[rev-vdW-DF2] α-cristobalite SiO₂(101) surface with 4.9 single silanol groups per nm², band of the Si-O stretch of OH bonded to Si (mixed with the motion of the slab's own bonds; one mode per cell) at the reacting site before the step La-O-H* + Hf(NMe2)4 → La-O-Hf(NMe2)3* + HNMe2 (earlier: LaCp3 binds at O-H and loses Cp as CpH, then H2O replaces the grafted group's Cp with OH, releasing CpH (twice)), cell covering 1.6 square nanometres (remark: not checked against measurements; other bonds also changed, which the equation doesn't show): infrared intensity (per cell, field normal to the surface) = 6.4 km/mol